DFT results

PBEsol gives Pd₃Co₂Si₁₀ (I4/mmm, No. 139) (-0.8% biaxial strain in the (001) plane) a strain normal to the (001) plane of 1.208 %.
PBE predicts that ZnHgCdTe₃ (P3m1, No. 156) (+1.6% uniaxial strain along [11-20]) has a lattice constant a of 4.581 Å, a lattice constant c of 11.22 Å, a density of 6.129 g/cm³, a mean distance to the nearest neighbour of 2.773 Å, a shortest distance from Te to its first shell of neighbours of 2.675 Å and a longest distance from Te to its first shell of neighbours of 2.867 Å.
PBEsol predicts that SnSi2 (I-4m2) (+1.6% biaxial strain in the (110) plane) has an energy relative to the unstrained cell of 4.507 meV/atom and a mean in-plane stress, positive in tension of 1.821 GPa.
rev-vdW-DF2 predicts that PbSe (Cmcm, No. 63) (at 2 GPa) has a longest distance from Se to its first shell of neighbours of 3.061 Å and a change in volume of -4.765 %.
PBE predicts that SnMnNi₂ (Fm3̄m, No. 225) (on the lattice of Ni2MnGa) has a density of states within about 0.2 eV of the Fermi level of 0.653 states/eV per atom, a mean Fermi velocity of 4.309 10⁵ m/s, a spin polarisation near the Fermi level of -30.56 % and a largest spin moment on one atom of 3.304 μB.
r2SCAN gives a sheet of CsF a mean distance to the nearest neighbour of 2.903 Å, a height between the outermost atoms of 3.101 Å, a lattice constant a of 4.167 Å and a mean distance from the Cs site to its 5 nearest neighbours of 2.943 Å.
PBEsol predicts that Ga₃In₂As₅ (I4̄m2, No. 119) (+2.25% uniaxial strain along [110]) has a mean transverse strain of -0.719 %.
HSE06 gives hexagonal ZnS (started as wurtzite) a theoretical smallest direct gap of 3.304 eV. In experiments on it, the band gap is 3.91 eV (2H, 2 K, gap at Gamma).
PBEsol gives MoW₃O₁₂ (P4, No. 75) a lattice constant a of 5.224 Å, a lattice constant c of 7.922 Å, a density of 6.448 g/cm³, a mean distance to the nearest neighbour of 1.818 Å, a shortest distance from Mo to its first shell of neighbours of 1.726 Å and a longest distance from Mo to its first shell of neighbours of 1.892 Å.
rSCAN gives AlFeBi₂O₆ (C2/m, No. 12) (remark: doubtful: the result may owe much to the strain of another method's geometry) a density of states within about 0.2 eV of the Fermi level of 0.129 states/eV per atom, a spin polarisation near the Fermi level of -48.65 % and a largest spin moment on one atom of 3.897 μB.
PBEsol predicts that CdZnSn2O6 (R3) (+1.5% uniaxial strain along [0001]) has a hole mass (harmonic mean over directions) of 2.387 m_e, an energy relative to the unstrained cell of 1.104 meV/atom and a uniaxial stress, positive in tension of 2.123 GPa.
HSE06 gives MoSnS4 (P-6m2) a theoretical band gap of 0.53 eV.